Computed values

pristine Ru(0001) slab, band of the in-plane vibration of H bonded to three Ru (the lower in wavenumber of 2 such; one mode per cell) at the reacting site before the step OMe* + H* → MeOH (earlier: MeOH dissociates at a bond to H), cell area 1.0 nm² | rev-vdW-DF2 (remark: such values missed their lab check in r2SCAN+rVV10) | ω_harm: 744 cm⁻¹
one Rh atom adsorbed on 6% biaxially tensile-strained free-standing pristine monolayer 1H-MoS2 | rev-vdW-DF2 on r2SCAN+rVV10 geometries (remark: the same calculation in r2SCAN+rVV10 missed its lab check) | binding energy at the global-minimum site with respect to the free atom, positive if bound: 3.84 eV | transition-state energy relative to the isolated atom, for passage through the sheet: -2.58 eV
breaking of the Si-N bond of the SiN_x model cluster Si(OH)2F-NHSiH3 by the HF/H3O⁺ pair in water, 3 additional explicit water molecules, 1 M preassociated etchant, associative pathway | ωB97M-V/C-PCM//B3LYP-D4 (remark: this method missed its lab check; ωB97M-V's Si-N barriers are far below those from measured etch rates) | Gibbs free energy of activation ΔG‡ at 25 °C for the greatest climb from the reactants or any previously reached minimum: 35.8 kJ mol⁻¹ | common logarithm of the transition-state theory (TST) rate per bond per second with 1 molar pre-associated etchant at 25 °C: 6.5
amorphous In-Ga-Zn oxide (In:Ga:Zn = 2:1:1), O atom (neighbours In at 2.01 Å (which has 4 O), In at 2.09 Å (5 O), In at 2.12 Å (5 O)), defect-free, quenched sample 1, 1 eV broadening, energy scale calibrated to ZnO's measured peak | LAK with a full core hole on r2SCAN geometries (remark: not checked against measurements; a learned potential made the glass) | O K-edge XANES peak height (absolute cross section, peak 1 of 3): 0.84 Mb | X-ray absorption cross-section σ at the 2nd of 3 O K-edge peaks: 0.72 Mb | σ_peak (O K-edge XAS, peak 3 of 3): 0.80 Mb